[PBEsol] Hf2BN [P21/m]: lattice constant a = 3.304 Å, lattice parameter b = 3.151 Å, c-axis length = 9.392 Å, crystal density = 13.17 g/cm3, average nearest-neighbor distance = 2.083 Å, average distance from Hf to its 5 nearest neighbors = 2.326 Å
[PBEsol+DMFT] Co2PdNi6 [C2/m]: maximum long-time d-shell magnetic moment in the paramagnetic phase = 1.437 μB, largest instantaneous d-shell magnetic moment = 1.807 μB, ratio of the quasiparticle effective mass to the band mass = 3.089
[vdW-DF3-opt1] K2HgGeSe4 (1 0 0) surface [I-42m], film thickness 11.9 Å: electron affinity χ = 4.02 eV
[MACE-MPA-0 (machine-learned potential)] Zr4NiGa [P4/mcc]: C44 = 42.28 GPa, Γ-point frequency of the computational cell's topmost phonon branch = 190.4 cm-1, Hill-averaged Poisson ratio = 0.354, speed of sound (longitudinal, polycrystalline) = 4.707 km s⁻¹, speed of sound (shear waves, polycrystal) = 2.240 km s⁻¹, ΘD (elastic) = 278.4 K
[HSE06] Ba6HfO8 [Fm-3m], neutral native O interstitial, 30-atom simulation cell: calculated largest gap near EF = 4.074 eV, calculated E_gap (HOMO-LUMO) = 4.074 eV
[r2SCAN] SrN6 [Fddd]: calculated electronic band gap = 4.12 eV
[r2SCAN] Ti4RuNi3Si4 [Pm]: density of states N(E) averaged over approximately EF ± 0.4 eV = 0.647 states/eV per atom
[PET-OMAD-S (machine-learned potential)] YCu2Si2 [I4/mmm]: mean atomic volume = 15.3 Å^3/atom
[r2SCAN] CrPtNi6 [Fmmm]: density of states N(E) averaged over approximately EF ± 0.4 eV = 1.192 states/eV per atom, spin polarization P close to the Fermi level = -21.64 %, maximum spin magnetic moment on a single atom = 3.001 μB
[LDA] Ni3B (1 1 0) surface [I-4], film thickness 11.8 Å (remark: doubtful: it includes the strain energy of another functional's geometry): γ_surf = 2.56 J/m2
[PBEsol] IrCo [I4_1/amd]: lattice constant a = 3.618 Å, c-axis length = 7.414 Å
[PBEsol] Cd3S2Se (0 1 0) surface [Fdd2], film thickness 6.3 Å: calculated direct band gap = 1.694 eV
[r2SCAN] Zr4IrPt7Ag4 [Immm], intermediate pair (remark: doubtful): E_int of the pair (< 0 for attraction) = 0.005 eV
[CAM-B3LYP] RuAgF6 [R-3]: calculated largest gap near EF = 4.594 eV, calculated E_gap (HOMO-LUMO) = 4.594 eV, maximum spin magnetic moment on a single atom = 2.277 μB
[HSE06+D3] AsSe2 [C2]: lattice constant a = 15.21 Å, lattice parameter b = 4.244 Å, c-axis length = 12.18 Å, crystal density = 4.677 g/cm3, average nearest-neighbor distance = 2.366 Å, conventional unit cell angle β = 122.8 deg
[rMS-RPBEl] hexagonal Co2P, Au replacing Co (4-fold site), 1/18 substitution: density of states N(E) averaged over approximately EF ± 0.4 eV = 0.562 states/eV per atom, spin polarization P close to the Fermi level = -46.26 %, cell spin magnetic moment = 7.906 μB, maximum spin magnetic moment on a single atom = 1.138 μB